Compound  Case  Functional  Remark  Result
heavily doped InAs (F-43m) with 3.7% substitution of As by Ge ([Ge] = 6.6×10²⁰ cm⁻³)  non-SOC calculation, ordered array of charge-neutral dopants, undoped r2SCAN+rVV10 cell parameters  TASK on r2SCAN geometries  not checked against measurements  EV − EF (undoped host with the same number of holes in jellium) 0.209 eV
GaN (space group P63mc) with 2.08% Be occupancy of the Ga sites (9.2×10²⁰ Be atoms per cm³)  neutral dopants arranged periodically, fixed undoped r2SCAN cell, without spin-orbit interaction  TASK on r2SCAN geometries  not checked against measurements  hole Fermi energy Ev − EF of the undoped host at equal hole density in the rigid-band approximation 0.136 eV; D(EF) for rigid bands of the pure host at matched hole density 1.1e+22 per eV per cm³
Si₃Ge (P-4m2) at a substitutional B doping level of 1.5×10²¹/cm³ (12.5% of Ge positions)  ordered alloy, periodic dopants in charge state q = 0, undoped lattice parameters from r2SCAN, w/o SOC  LAK on r2SCAN geometries  not checked against measurements  hole Fermi energy Ev − EF of the undoped host at equal hole density in the rigid-band approximation 0.422 eV; D(EF) for rigid bands of the pure host at matched hole density 6e+21 per eV per cm³
SiGe (F-43m) with B on 6.25% of the Si sites (1.5×10²¹ cm⁻³)  ordered alloy, periodic array of neutral dopants, at the undoped r2SCAN lattice, no spin-orbit coupling  r2SCAN  not checked against measurements  hole Fermi energy Ev − EF of the undoped host at equal hole density in the rigid-band approximation 0.451 eV; D(EF) for rigid bands of the pure host at matched hole density 5.5e+21 per eV per cm³